Simulation summary

## BaOsO4 in I41/amd
r2SCAN+U results
spin-spiral energy gain over the lowest collinear state: 2.0 meV per magnetic atom
magnitude of the spin-spiral wave vector q: 321 ° per nm
spin-spiral period: 11 Å
departure from collinearity between the closest mutually rotated neighbouring moments in the spiral: 64 deg

## MgV2O3 in Immm
r2SCAN+U results
spin-spiral energy gain over the lowest collinear state: 5.9 meV per magnetic atom
magnitude of the spin-spiral wave vector q: 322 ° per nm
spin-spiral period: 11 Å
departure from collinearity between the closest mutually rotated neighbouring moments in the spiral: 82 deg